| Compound | Space group | Functional | Incompressibility [GPa] |
|---|---|---|---|
| BaCa4Pt2In | C2/m | DFT (r2SCAN) | 36 |